First-principles data

When the reaction Zr-O + H2 → Zr-H + H-O of one molecule with one Zr-O bond in Zr2Al2O7 glass (at one representative 2.21 Å Zr–O bond, attacked Zr coordinated by 7 O, leaving O by 2 Al and 1 Zr at 97° and 139° to that bond) is calculated with r2SCAN on r2SCAN+rVV10 geometries (remark: barely checked against measurements; a learned potential made the glass; probably about 0.2 eV too low, to judge by coupled cluster on molecules; the search is unsure in glasses with a metal; includes the molecule's move from another atom, where it may react more easily; the attacked bond doesn't fully break; a higher saddle may lie on the way), the reaction barrier measured from the molecule's most stable state beside the bond is 1.32 eV.
When Al(CH3)3I* → Al(CH3)2I* + CH3* on Mo(111) is calculated with rev-vdW-DF2 (remark: this method missed its lab check; only an estimate, as no saddle converged; further bonds break past the saddle; the top lies below the separated reactants or products), the intrinsic activation energy of the surface step, from the adsorbed reactant is -0.08 eV.
We ran HSE06 on Cu on B's site in BN (F-43m) (charge -1, spin 1/2, about Cs symmetry, nucleus: B with 4 N at 1.49 to 1.58 Å, 2.6 Å from the atom with the most spin) (remark: in a test radical the isotropic part was over 25% off the all-electron value) and found that its principal ¹¹B hyperfine coupling constant of smallest magnitude is 0.09 MHz, its intermediate-magnitude principal value of A(¹¹B) is 0.37 MHz, its principal ¹¹B hyperfine coupling constant with the largest absolute value is 4.28 MHz and its part of the ¹¹B hyperfine constant a_iso due to core-electron spin polarization is -0.05 MHz.
When interstitial gold atom at a 90° Shockley partial dislocation in cubic silicon (Si) (Fd-3m, #227) (Burgers vector 1/6⟨112⟩, line along ⟨110⟩, glide plane (111), core structure: glide set, with the double-period reconstruction, one defect per 15.4 Å of line) is calculated with HSE06 on r2SCAN geometries (remark: the same calculation in r2SCAN missed its lab check), the dislocation binding energy of the defect with charge +1, positive if attractive is 1.45 eV and the dislocation binding energy of the defect with charge -1, positive if attractive is 1.70 eV.
We ran HISS on the (Ge_Si + Na_i) complex in α-quartz silicon dioxide (P3_221, #154) (total spin moment of 1 μB in the 0 charge state and 0 μB in the -1 charge state, with a metastable structure in the -1 charge state) (remark: one charge is never the lowest (negative U); such barriers missed their lab check, and real ones can be far lower) and found that its classical e⁻ capture barrier (CCD curve crossing, q_initial = 0) is 0.08 eV, its Eb (Marcus), electron capture, q = 0 is 0.07 eV and its nonradiative hole capture barrier in the Marcus approximation, charge state -1 before capture is 2.31 eV.
We ran BEEF-vdW on rev-vdW-DF2 geometries on an ordered monolayer of the sulfonic acid C6H6O3S (R-SO3H → RSO3* + H*, R = phenyl, H* on a surface anion) on bare (110) surface of RuO2 (areal density 5.1 nm⁻², 2-molecule supercell) (remark: this kind of calculation missed its lab check; r2SCAN+rVV10's magnetism here may be an artefact; such changes were mostly too negative; not every molecule is bonded to the surface; without spin, though the layer may be magnetic) and found that its work function difference (coated minus uncoated) is 0.76 eV.
When the gas-phase oxidative addition RhH(PF3)3 + CH4 → RhH2(CH3)(PF3)3 is calculated with transition-state theory with Eckart tunneling on PW6B95-D3(BJ)//ωB97X-D3(BJ) (remark: the same calculation in ωB97M-V missed its lab check on rates; may be far slower at low pressure), the log10 of the high-pressure-limit rate constant (cm³ molecule⁻¹ s⁻¹) at 100 °C is -27.0, the log10 of the high-pressure-limit rate constant (cm³ molecule⁻¹ s⁻¹) at 200 °C is -24.0, the log10 of the high-pressure-limit rate constant (cm³ molecule⁻¹ s⁻¹) at 300 °C is -22.0 and the log10 of the high-pressure-limit rate constant (cm³ molecule⁻¹ s⁻¹) at 400 °C is -20.6.
When Sb on Ga's site in Ga7AlAs8 (F-43m) (an ordered alloy, on the 4a site with 4 As neighbours at a mean 2.46 Å) is calculated with r2SCAN with HSE06 band edges (remark: such peaks were too low in GaN), the photoluminescence peak energy for radiative recombination of a conduction-band electron with the defect in charge state +2 is 0.58 eV.
We ran HSE06 on r2SCAN geometries on an In atom (neighbours O at 2.07, 2.09, 2.11, 2.14 and 2.15 Å; nearest metal In at 2.96 Å; 2.2 Å from the defect) at an O vacancy (charge +2; the missing O was bonded to 4 In; nearest metals In at 2.2 Å, In at 2.5 Å, In at 2.5 Å, In at 2.6 Å and In at 3.1 Å) in amorphous In-Ga-Zn oxide (In:Ga:Zn = 4:1:1) (remark: such values missed their lab check, which had only other elements; a learned potential made the glass) and found that its C_Q(¹¹⁵In) is 186 MHz and its quadrupolar asymmetry parameter ηQ is 0.80.
We ran HSE06 on V_Ga near the interface of SiO2 on polar GaN surfaces (0.6 Å into GaN from interface 1, Ga-face GaN (0001) / SiO2, mixed 3 N, 1 O coordination) (remark: one site in one model; includes a wider rearrangement of the stack; this method missed its lab check) and found that its ε(+1/-2) − E_VBM, GaN is 2.67 eV, its thermodynamic transition level (+1/-2), energy below the conduction band edge of GaN is 0.54 eV, its (+1/-2) charge transition level above the VBM of amorphous SiO2 is 3.71 eV and its (+1/-2) charge transition level below the CBM of amorphous SiO2 is 3.76 eV.
When the gas-phase protolysis TiHBr3 + H2 → TiH2Br2 + HBr is calculated with PW6B95-D3(BJ)//ωB97X-D3(BJ) (remark: the same calculation in ωB97M-V missed its lab check on transition metals' reaction enthalpies), the enthalpy of reaction at 298 K is 190.5 kJ mol⁻¹.
We ran DD-PBE0 on HSE06 geometries on a Re_Si center in 4H-silicon carbide (4H polytype, charge 0, spin 1/2, on the hexagonal site of Si, about Cs symmetry, nucleus: Si with 4 C at 1.88 to 1.89 Å, 3.14 Å from the atom with the most spin, mean of 2 alike) (remark: a mean over unlike nuclei or directions) and found that its Voronoi spin population of the atom is 0.007 electrons.
When the first intermediate in the aqueous cleavage of the Mo-O bond of MoO2(OH)-OMoO2OH (a cluster model of MoO3) by HF2⁻ (6 further explicit waters, etchant at 1 mol/L, a path on which the metal first binds the new group; at this point: with the bond whole and a new group other than water on the metal) is calculated with ωB97M-V/SMD//B3LYP-D4, the Wiberg bond order between the central Mo and the leaving O is 0.70, the intrinsic atomic orbital partial charge on the central molybdenum atom is 1.92 e, the q_IAO(leaving O) is -0.82 e and the Mo–F Wiberg index for the newly created bond is 0.56.
We ran RPBE on r2SCAN geometries on vanadium on the titanium site in hexagonal Ti2AlN (P6_3/mmc, #194) (remark: not checked against measurements) and found that its heat of solution of vanadium (references: bulk V and bulk Ti) is 0.77 eV.
When a surface Cu atom (bonded to 9 Cu, and to Mo of the adsorbate; 0.2 Å below the adsorbate-free surface's top heavy atom) beside the adsorbed product of the step MoCl4* → MoCl3* + Cl* (earlier: MoCl5 dissociates at its bond to Cl) on bare Cu(111) (coverage 1.14 per nm²) is calculated with r2SCAN+rVV10 (remark: the product may have lower forms), the shortest Cu–Cu bond length is 2.37 Å, the longest Cu–Cu bond is 2.57 Å and the Cu–Mo bond length to the adsorbate is 2.39 Å.
When the (Ga_Sn + Sb_Sn) complex in tetragonal rutile stannic oxide (ground-state structure at each charge state q) is calculated with HSEsol (remark: the pair may not be bound; its two charges lie on unlike sites or axes; one charge would lose its carrier to a band; not checked against measurements), the E(+1/+2) - E_VBM is -0.08 eV, the pressure coefficient of the energy separation from the VBM up to the (+2/+1) level is -10 meV/GPa and the pressure coefficient of the depth of the (+2/+1) charge transition level below the conduction band edge is 64 meV/GPa.